Q: What does transition-state theory on optB88-vdW//r2SCAN+rVV10 give for tris(cyclopentadienyl)lanthanum adsorbed on a full inhibitor layer of (dimethylamino)trimethylsilane (bound by SiMe3(NMe2) + H* → SiC3H9* + C2H7N; 2.5 per nm²), less one molecule per cell, on amorphous HfO2 surface with an OH density of 6.7 nm⁻² (1.19 nm² cell) (remark: not checked against measurements; one patch of a glass that a learned potential made; with estimated vibrations)?
A: The Arrhenius desorption activation energy of the intact molecule at 250 °C is 1.50 eV, the lg(k_des/s⁻¹), molecular desorption, T = 150 °C is 1.6, the lg(k_des/s⁻¹), molecular desorption, T = 250 °C is 5.0 and the lg(k_des/s⁻¹), molecular desorption, T = 350 °C is 7.3.

Task: estimate the transition-state theory on r2SCAN+rVV10 result for the reaction WOCl4 → WOCl3* + Cl* at a full inhibitor layer of butanethiol (bound by BuSH → C4H9S* + ½ H2; 5.6 per nm²), less one molecule per cell, on clean (100) surface of TiN (1.78 nm² cell, gas at 10 Pa) (remark: not checked against measurements; a product has no bond to the surface, and might desorb; other bonds change too; the adsorbed precursor is ionized, so this holds only at about one per cell; the inhibitors move aside, over an unknown barrier; the product can fall back, so it assumes a further step that takes 1 s; the reference layer relaxed to a lower form; the top may be a constrained point on the way into the layer; with estimated vibrations).
Answer: log10 of net reaction events per site per second at 250 °C, disregarding competing reactions -8.2, log10 of net reaction events per site per second at 400 °C, disregarding competing reactions -9.5 and log10 of net reaction events per site per second at 550 °C, disregarding competing reactions -10.4